First-principles data

r2SCAN gives TiNiPtGa [I4̄m2] an electronic DOS at the Fermi energy of 0.15 per eV per atom. r2SCAN gives ordered LaGa₀.₅Al₁.₅ [Pmm2] an electronic DOS at the Fermi energy of 0.51 per eV per atom. r2SCAN gives MoFe₂Ni₉ [P4/mmm] an electronic DOS at the Fermi energy of 0.65 per eV per atom. r2SCAN predicts that SrCa3Zn4 [P4/mmm] has an electronic DOS at the Fermi energy of 0.64 per eV per atom. r2SCAN gives Zr2Ni3AuAl2 [P3m1] an electronic DOS at the Fermi energy of 0.28 per eV per atom. r2SCAN gives ordered Mg₀.₅Zn₀.₅Ru [P4mm] an electronic DOS at the Fermi energy of 0.31 per eV per atom. r2SCAN predicts that ZrBi [Cmcm] has an electronic DOS at the Fermi energy of 0.62 per eV per atom. r2SCAN gives ScZrAl₂ [P4/mmm] an electronic DOS at the Fermi energy of 0.73 per eV per atom.